Simulation summary

r2SCAN run on Li4Ag4In in P-3m1, (01-13) surface finished: electron work function = 3.62 eV
r2SCAN run on (001)-oriented Fe8Ga surface in I4/mmm finished: electron work function = 3.90 eV
r²SCAN+rVV10 run on Bi5S7 in C2/m, (101) surface finished: electron work function = 4.21 eV
r2SCAN run on (01-12)-oriented 6R-calcium disilicide surface in R-3m finished: electron work function = 3.65 eV
r2SCAN run on Ta2MoC3 in Immm, (001) surface finished: electron work function = 3.93 eV
r2SCAN run on MnNiSi in Pnma, (210) surface finished: electron work function = 4.86 eV
r2SCAN run on YTa2N4 in Pnma, (100) surface finished: electron work function = 2.71 eV
r2SCAN run on (110)-oriented ZrAuZn2 surface in Cmcm finished: electron work function = 4.50 eV
PBEsol run on (132)-oriented Mg3RhSn surface in Cmcm finished: electron work function = 3.93 eV
r2SCAN run on (107)-oriented Zr2Nb2Rh surface in I4/mmm finished: electron work function = 4.06 eV
r2SCAN run on Rh3Pb7 in Im-3m, (111) surface finished: electron work function = 3.94 eV
LDA run on TiNb7 in I4/mmm, (116) surface finished: electron work function = 4.38 eV